DFT results

r2SCAN predicts that PdIrZr2 [P21/m] has a real permittivity ε′ at 633 nm of 1.9 and an Im(ε) at 633 nm of 20.
r2SCAN gives AgCo2Ti3 [P4/mmm] a real permittivity ε′ at 633 nm of 2.6 and an Im(ε) at 633 nm of 16.